Simulation summary

| crystal | space group | case | method | remark | result |
|---|---|---|---|---|---|
| ZnVO3F | Pmn21 | - | r2SCAN+rVV10 | - | density 4.90 g/cm³; energy above competing phases 61 meV/atom; cohesive energy 5.05 eV/atom |
| Gd12Al17Si3O45N3 | P1 | - | r²SCAN | - | volume 11.0 Å³ per atom |
| Pd9B2 | P-31m | (0001) surface, slab: large | r²SCAN | - | adsorption energy of H by r2SCAN -0.77 eV; adsorption energy of O by r2SCAN 1.05 eV; adsorption energy of H less that of O by r2SCAN -1.83 eV |
| Sr9Lu3ScGa2O18 | P-3 | (11-21) facet | r²SCAN | may be polar | surface energy 1.31 J/m² |
| Ca2ScAlO5 | Pnma | - | r²SCAN | - | formation energy -3.42 eV per atom |
| Co31Pt9Cu6Ge2 | P3m1 | - | r²SCAN | - | shear modulus 87 GPa; Young's modulus 229 GPa |
| La2Mg36O39 | P-4m2 | - | r2SCAN+U | - | computed band gap 2.67 eV |
| Mg17Zn12 | I-43m | - | r²SCAN | - | net magnetic moment 0.00 μB per atom |
| ordered Ga0.5Al0.5Sb | I-42d | - | HSE | - | computed band gap 1.42 eV |
| CaZn(CO3)2 | P-4n2 | - | r²SCAN | - | computed band gap 4.40 eV |
| RhTi3Se6 | R-3 | - | r²SCAN | - | density 6.03 g/cm³; energy above competing phases 11 meV/atom; cohesive energy 4.63 eV/atom; states at Fermi level 0.58 per eV per atom |
| La2AlRhO6 | R-3 | (11-20) surface | r²SCAN | - | ionization potential 5.22 eV |
| Ni3Ga2Ge | P6/mmm | (0001) facet, non-spin-polarized | r²SCAN | - | surface energy 1.29 J/m² |
| Cs11Sb3O13 | P1 | - | r²SCAN | - | volume 28.0 Å³ per atom |
| Cs4Ni2Te5S | P1 | gap: HSE06, wavelength: 589, thickness: 500 | r2SCAN with spin-orbit coupling, by independent particles and with the shift to HSE06's gap | - | spread of the onset of absorption between polarisations with spin-orbit coupling 0.16 eV; limiting solar efficiency of a film 500 nm thick with spin-orbit coupling 30.2 %; electronic permittivity by independent particles with spin-orbit coupling 7.14 |
| Sc3Ti3N5 | Cm | - | r²SCAN | - | shear modulus 152 GPa; Young's modulus 366 GPa |